First-principles data

Within r2SCAN+rVV10, the hexagonal CdS(10-10)/wurtz-stannite Cu2HgSiSe4(010) interface is found to have a work of separation per unit area of 0.82 J/m2, a minimum interfacial distance of 2.25 Å and an interface dipole of 0.51 eV.

Within r2SCAN+rVV10, the cubic LaNi2(100)/orthorhombic Gd3NbO7(010) interface (remark: this method failed a lab check: work of separation) is found to have a work of separation per unit area of 2.12 J/m2.

the interface between Au(111) and AlF3(01−12) was studied in r2SCAN+rVV10 (remark: this method failed a lab check: a work of adhesion's change between two substrates), where its interface separation energy equals 0.29 J/m2, its effective work of adhesion min(W_sep, 2γ_metal) equals 0.29 J/m2 and its Young's contact angle equals 139 °.

Within r2SCAN+rVV10, Li(110) on Ru-ended RuSi(111) (caesium chloride structure) is found to have an interface separation energy of 2.29 J/m2, an effective work of adhesion min(W_sep, 2γ_metal) of 1.10 J/m2, a Young's contact angle of 0 ° and an interfacial separation of 1.62 Å.